compound	space group	system	theory	strain-induced change in total energy [meV/atom]	average in-plane stress (tensile positive) [GPa]
Ga2SiSe	I-42d	+1% biaxial (100) strain at constant perpendicular cell length	DFT (PBEsol)	1.945	1.328